{"compound": "ilmenite-type VMnO3", "space_group": "P-1", "system": "at 300 K", "method": "r2SCAN+U", "a-axis κph within one 100 nm crystallite [W/(m·K)]": 5.8, "intragrain lattice thermal conductivity along b for a grain size of 100 nm [W/(m·K)]": 5.7, "c-axis lattice thermal conductivity of a single 100 nm grain [W/(m·K)]": 5.0}
{"compound": "NbTaCu6S8", "space_group": "P-4m2", "system": "at 600 K", "method": "DFT (r2SCAN)", "a-axis κph within one 100 nm crystallite [W/(m·K)]": 1.3, "intragrain lattice thermal conductivity along b for a grain size of 100 nm [W/(m·K)]": 1.3, "c-axis lattice thermal conductivity of a single 100 nm grain [W/(m·K)]": 1.4}
{"compound": "Ta3AgO8", "space_group": "Ibam", "system": "at 300 K", "method": "DFT (r2SCAN)", "a-axis κph within one 100 nm crystallite [W/(m·K)]": 3.2, "intragrain lattice thermal conductivity along b for a grain size of 100 nm [W/(m·K)]": 2.4, "c-axis lattice thermal conductivity of a single 100 nm grain [W/(m·K)]": 2.5}
{"compound": "ZrTeSeS", "space_group": "P2_1/m", "system": "at 600 K", "method": "r2SCAN+rVV10", "a-axis κph within one 100 nm crystallite [W/(m·K)]": 1.9, "intragrain lattice thermal conductivity along b for a grain size of 100 nm [W/(m·K)]": 2.6, "c-axis lattice thermal conductivity of a single 100 nm grain [W/(m·K)]": 0.49}
{"compound": "MnLaN2", "space_group": "Pmmn", "system": "at 300 K", "method": "DFT (r2SCAN)", "a-axis κph within one 100 nm crystallite [W/(m·K)]": 5.0, "intragrain lattice thermal conductivity along b for a grain size of 100 nm [W/(m·K)]": 8.2, "c-axis lattice thermal conductivity of a single 100 nm grain [W/(m·K)]": 3.1}
{"compound": "Al12CaSi4O27", "space_group": "P-3", "system": "at 300 K", "method": "DFT (r2SCAN)", "a-axis κph within one 100 nm crystallite [W/(m·K)]": 6.4, "intragrain lattice thermal conductivity along b for a grain size of 100 nm [W/(m·K)]": 6.4, "c-axis lattice thermal conductivity of a single 100 nm grain [W/(m·K)]": 6.2}
{"compound": "ZnCaO2", "space_group": "Pnma", "system": "at 300 K", "method": "DFT (r2SCAN)", "a-axis κph within one 100 nm crystallite [W/(m·K)]": 2.3, "intragrain lattice thermal conductivity along b for a grain size of 100 nm [W/(m·K)]": 4.7, "c-axis lattice thermal conductivity of a single 100 nm grain [W/(m·K)]": 2.4}
{"compound": "ZnGd2BaO5", "space_group": "Pnma", "system": "at 300 K", "method": "DFT (r2SCAN)", "a-axis κph within one 100 nm crystallite [W/(m·K)]": 1.9, "intragrain lattice thermal conductivity along b for a grain size of 100 nm [W/(m·K)]": 2.8, "c-axis lattice thermal conductivity of a single 100 nm grain [W/(m·K)]": 1.9}
{"compound": "IrRuF6", "space_group": "P312", "system": "at 300 K", "method": "DFT (r2SCAN)", "a-axis κph within one 100 nm crystallite [W/(m·K)]": 5.3, "intragrain lattice thermal conductivity along b for a grain size of 100 nm [W/(m·K)]": 5.3, "c-axis lattice thermal conductivity of a single 100 nm grain [W/(m·K)]": 8.8}
{"compound": "AlScZnO4", "space_group": "Imma", "system": "at 600 K", "method": "DFT (r2SCAN)", "a-axis κph within one 100 nm crystallite [W/(m·K)]": 4.9, "intragrain lattice thermal conductivity along b for a grain size of 100 nm [W/(m·K)]": 5.2, "c-axis lattice thermal conductivity of a single 100 nm grain [W/(m·K)]": 4.7}
{"compound": "SnAuAgBaSe4", "space_group": "C2", "system": "at 300 K", "method": "r2SCAN+rVV10", "a-axis κph within one 100 nm crystallite [W/(m·K)]": 0.57, "intragrain lattice thermal conductivity along b for a grain size of 100 nm [W/(m·K)]": 0.43, "c-axis lattice thermal conductivity of a single 100 nm grain [W/(m·K)]": 0.74}
{"compound": "GdLi3Sb2", "space_group": "P-3m1", "system": "at 600 K", "method": "DFT (r2SCAN)", "a-axis κph within one 100 nm crystallite [W/(m·K)]": 1.9, "intragrain lattice thermal conductivity along b for a grain size of 100 nm [W/(m·K)]": 1.9, "c-axis lattice thermal conductivity of a single 100 nm grain [W/(m·K)]": 1.4}
{"compound": "HfRh2Ba3O9", "space_group": "P-3m1", "system": "at 300 K", "method": "DFT (r2SCAN)", "remark": "metallic, and in good metals electrons carry most of the heat; the lattice part leaves out scattering by electrons, so may be too high", "a-axis κph within one 100 nm crystallite [W/(m·K)]": 3.1, "intragrain lattice thermal conductivity along b for a grain size of 100 nm [W/(m·K)]": 3.1, "c-axis lattice thermal conductivity of a single 100 nm grain [W/(m·K)]": 2.7}
{"compound": "Mg3Se2S", "space_group": "Immm", "system": "at 300 K", "method": "DFT (r2SCAN)", "a-axis κph within one 100 nm crystallite [W/(m·K)]": 3.4, "intragrain lattice thermal conductivity along b for a grain size of 100 nm [W/(m·K)]": 3.1, "c-axis lattice thermal conductivity of a single 100 nm grain [W/(m·K)]": 2.9}
{"compound": "InMn2AgSe4", "space_group": "I-42m", "system": "at 300 K", "method": "r2SCAN+rVV10", "a-axis κph within one 100 nm crystallite [W/(m·K)]": 1.1, "intragrain lattice thermal conductivity along b for a grain size of 100 nm [W/(m·K)]": 1.1, "c-axis lattice thermal conductivity of a single 100 nm grain [W/(m·K)]": 0.99}
{"compound": "InS", "space_group": "Pnnm", "system": "at 300 K", "method": "DFT (r2SCAN)", "a-axis κph within one 100 nm crystallite [W/(m·K)]": 1.7, "intragrain lattice thermal conductivity along b for a grain size of 100 nm [W/(m·K)]": 3.1, "c-axis lattice thermal conductivity of a single 100 nm grain [W/(m·K)]": 4.9}
{"compound": "Rh2Te2IBr", "space_group": "Cm", "system": "at 300 K", "method": "r2SCAN+rVV10", "a-axis κph within one 100 nm crystallite [W/(m·K)]": 1.7, "intragrain lattice thermal conductivity along b for a grain size of 100 nm [W/(m·K)]": 7.4, "c-axis lattice thermal conductivity of a single 100 nm grain [W/(m·K)]": 5.0}
{"compound": "GdPS4", "space_group": "I4_1/acd", "system": "at 600 K", "method": "DFT (r2SCAN)", "a-axis κph within one 100 nm crystallite [W/(m·K)]": 0.73, "intragrain lattice thermal conductivity along b for a grain size of 100 nm [W/(m·K)]": 0.73, "c-axis lattice thermal conductivity of a single 100 nm grain [W/(m·K)]": 0.83}
{"compound": "YKS2", "space_group": "R-3m", "system": "at 300 K", "method": "r2SCAN+rVV10", "a-axis κph within one 100 nm crystallite [W/(m·K)]": 5.3, "intragrain lattice thermal conductivity along b for a grain size of 100 nm [W/(m·K)]": 5.3, "c-axis lattice thermal conductivity of a single 100 nm grain [W/(m·K)]": 2.2}
{"compound": "Ru2Eu5O12", "space_group": "C2/m", "system": "at 600 K", "method": "DFT (r2SCAN)", "a-axis κph within one 100 nm crystallite [W/(m·K)]": 2.9, "intragrain lattice thermal conductivity along b for a grain size of 100 nm [W/(m·K)]": 4.1, "c-axis lattice thermal conductivity of a single 100 nm grain [W/(m·K)]": 2.4}
{"compound": "ZnMgGeO4", "space_group": "P4_122", "system": "at 300 K", "method": "DFT (r2SCAN)", "a-axis κph within one 100 nm crystallite [W/(m·K)]": 7.7, "intragrain lattice thermal conductivity along b for a grain size of 100 nm [W/(m·K)]": 7.7, "c-axis lattice thermal conductivity of a single 100 nm grain [W/(m·K)]": 8.6}
{"compound": "ZnI2O6", "space_group": "P2_1", "system": "at 600 K", "method": "DFT (r2SCAN)", "a-axis κph within one 100 nm crystallite [W/(m·K)]": 1.1, "intragrain lattice thermal conductivity along b for a grain size of 100 nm [W/(m·K)]": 0.69, "c-axis lattice thermal conductivity of a single 100 nm grain [W/(m·K)]": 1.1}
{"compound": "Sr2In2O5", "space_group": "C2/m", "system": "at 300 K", "method": "DFT (r2SCAN)", "a-axis κph within one 100 nm crystallite [W/(m·K)]": 4.0, "intragrain lattice thermal conductivity along b for a grain size of 100 nm [W/(m·K)]": 4.0, "c-axis lattice thermal conductivity of a single 100 nm grain [W/(m·K)]": 3.0}
{"compound": "MnMgF5", "space_group": "P-1", "system": "at 300 K", "method": "r2SCAN+U", "a-axis κph within one 100 nm crystallite [W/(m·K)]": 3.3, "intragrain lattice thermal conductivity along b for a grain size of 100 nm [W/(m·K)]": 3.4, "c-axis lattice thermal conductivity of a single 100 nm grain [W/(m·K)]": 2.5}
{"compound": "Ba3Sc2H2O5", "space_group": "I4/mmm", "system": "at 600 K", "method": "DFT (r2SCAN)", "a-axis κph within one 100 nm crystallite [W/(m·K)]": 2.9, "intragrain lattice thermal conductivity along b for a grain size of 100 nm [W/(m·K)]": 2.9, "c-axis lattice thermal conductivity of a single 100 nm grain [W/(m·K)]": 0.98}
{"compound": "RbCaSb", "space_group": "P4/nmm", "system": "at 300 K", "method": "r2SCAN+rVV10", "a-axis κph within one 100 nm crystallite [W/(m·K)]": 1.5, "intragrain lattice thermal conductivity along b for a grain size of 100 nm [W/(m·K)]": 1.5, "c-axis lattice thermal conductivity of a single 100 nm grain [W/(m·K)]": 0.81}
{"compound": "VCu2KS4", "space_group": "Ama2", "system": "at 300 K", "method": "DFT (r2SCAN)", "a-axis κph within one 100 nm crystallite [W/(m·K)]": 0.34, "intragrain lattice thermal conductivity along b for a grain size of 100 nm [W/(m·K)]": 0.24, "c-axis lattice thermal conductivity of a single 100 nm grain [W/(m·K)]": 0.65}
{"compound": "Ga2Cu2Te3Se", "space_group": "C2", "system": "at 300 K", "method": "r2SCAN+rVV10", "a-axis κph within one 100 nm crystallite [W/(m·K)]": 4.3, "intragrain lattice thermal conductivity along b for a grain size of 100 nm [W/(m·K)]": 4.4, "c-axis lattice thermal conductivity of a single 100 nm grain [W/(m·K)]": 4.4}
{"compound": "BaP2O6", "space_group": "P2_1/c", "system": "at 600 K", "method": "DFT (r2SCAN)", "a-axis κph within one 100 nm crystallite [W/(m·K)]": 0.65, "intragrain lattice thermal conductivity along b for a grain size of 100 nm [W/(m·K)]": 1.1, "c-axis lattice thermal conductivity of a single 100 nm grain [W/(m·K)]": 0.73}
{"compound": "CdCu2SiSe2S2", "space_group": "Fmm2", "system": "at 300 K", "method": "DFT (r2SCAN)", "a-axis κph within one 100 nm crystallite [W/(m·K)]": 1.8, "intragrain lattice thermal conductivity along b for a grain size of 100 nm [W/(m·K)]": 1.8, "c-axis lattice thermal conductivity of a single 100 nm grain [W/(m·K)]": 1.3}
{"compound": "BaNiAtO6", "space_group": "C2", "system": "at 600 K", "method": "r2SCAN+U", "a-axis κph within one 100 nm crystallite [W/(m·K)]": 2.2, "intragrain lattice thermal conductivity along b for a grain size of 100 nm [W/(m·K)]": 2.0, "c-axis lattice thermal conductivity of a single 100 nm grain [W/(m·K)]": 1.3}
{"compound": "Bi4O9B2", "space_group": "P2_1/c", "system": "at 300 K", "method": "DFT (r2SCAN)", "a-axis κph within one 100 nm crystallite [W/(m·K)]": 0.91, "intragrain lattice thermal conductivity along b for a grain size of 100 nm [W/(m·K)]": 0.96, "c-axis lattice thermal conductivity of a single 100 nm grain [W/(m·K)]": 0.87}